Computed values

Crystal	Space group	Case	Theory	Remark	Result
α-quartz SiO₂	-	Cu interstitial defect paired with C at the O position, charge 0, spin 1/2, about C1 symmetry, nucleus: O with 2 Si at 1.60 to 1.65 Å, 2.79 Å from the atom with the most spin	r2SCAN on HSE06 geometries	-	eQV_zz/h at the ¹⁷O nucleus -5.10 MHz; net unpaired spin inside the atomic Voronoi polyhedron 0.011 electrons
3C-GaP	-	Au at the Ga position, total spin moment of 3 μB in the +1 charge state and 2 μB in the 0 charge state	DD-r2SCAN	the spin is unsure	E(0/+1) - E_VBM 0.13 eV; E_CBM - E(0/+1) 2.23 eV
aqueous cleavage of the As-O bond of As(OH)2-OAs(OH)2 (a cluster model of the native oxide of a III-V compound of As) by acid hydrolysis with H3O⁺	-	microsolvated by 3 extra waters, 1 mol/L etchant, associative route	PBE0-D3(BJ)/SMD//B3LYP-D4	this method missed its lab check; probably too high, as the hydronium must stay beside the bond	Gibbs free energy of the reactant complex relative to the separated reactants at 25 °C 5.9 kJ/mol; Gibbs energy of the addition intermediate at 25 °C measured from the isolated reactants 57.8 kJ/mol; G_rel of the product complex (25 °C, reference: infinitely separated reactants) 15.0 kJ/mol
the gas-phase protolysis InF3 + CH3OH → In(CH3O)F2 + HF	-	-	collision-limit rate theory on r2SCAN-D4//ωB97X-D3(BJ)	the same calculation in ωB97M-V missed its lab check on rates; no saddle was found, and the real rate may be far lower	log10 rate constant (upper bound, cm3 molecule-1 s-1, 100 °C, high-P limit) -12.7; log10 rate constant (upper bound, cm3 molecule-1 s-1, 200 °C, high-P limit) -12.0; log10 rate constant (upper bound, cm3 molecule-1 s-1, 300 °C, high-P limit) -11.5; log10 rate constant (upper bound, cm3 molecule-1 s-1, 400 °C, high-P limit) -11.2
Ga3 Ta5	I4/mcm, no. 140	geometry optimized at the r²SCAN level	HSE06 + Boltzmann transport with a constant relaxation time	the same calculation in r2SCAN missed its lab check on Hall coefficients for a constant mean free path; so anisotropic that a polycrystal's value can lie far from the mean	ordinary Hall coefficient for B ∥ a and ω_cτ ≪ 1 at 295 K (R_H < 0 for electrons) 9.05 ×10⁻¹⁰ m³/C; 295 K low-field ordinary Hall coefficient (B along c, electrons negative, holes positive) 10.3 ×10⁻¹⁰ m³/C; direction-averaged ordinary low-field Hall coefficient R_H at 295 K (negative for electrons) 9.47 ×10⁻¹⁰ m³/C
CH₃N(C)CCHN(CH₂)CH₂* decomposition to CH₂N(CH₂)CHC* + CH₃NC* on an Ni-terminated δ-Ni₂Si(100) slab with axes labelled so that b < a < c	-	-	RPBE//rev-vdW-DF2	not checked against measurements	energy change of the surface reaction, each species adsorbed on its own -0.42 eV
N2 O1 Si2	Cmc2₁, no. 36	H interstitial defect paired with B at the Si position, charge 0, C1 symmetry, atom: the defect's H, with 1 O as neighbours	DFT (r2SCAN)	-	largest principal self-force constant with all other atoms frozen 50.3 eV/Å²; on-site force constant along the intermediate principal axis (all other atoms fixed) 2.64 eV/Å²; smallest eigenvalue of the on-site force-constant matrix with all other atoms held fixed 0.37 eV/Å²; harmonic ZPE(H) − ZPE(D) 85 meV
clean Si0.5Ge0.5(001)-2×1	-	reaction Si2H6(g) → Si2H5* + H* (dissociative adsorption) at the two atoms of one dimer (bare Si and bare Si), 2.46 nm² cell	rev-vdW-DF2//r2SCAN+rVV10	not checked against measurements; one random arrangement of the alloy	E_ads of the unreacted molecule (negative = bound) -0.57 eV; E(product) − E(separated reactants) -2.15 eV